Q: What does DD-PBE0 on HSE06 geometries give for a hydrogen interstitial in ZB gallium monoarsenide (charge 0, spin 1/2, about C3v symmetry, nucleus: As with 4 Ga at 2.44 to 2.45 Å, 8.54 Å from the atom with the most spin, mean of 3 alike) (remark: this charge is never the stable one; the isotropic part lacks core polarization)?
A: The Fermi contact hyperfine constant of ⁷⁵As is 53.0 MHz and the axial hyperfine interaction parameter b for ⁷⁵As (where A∥ = a + 2b) is 2.83 MHz.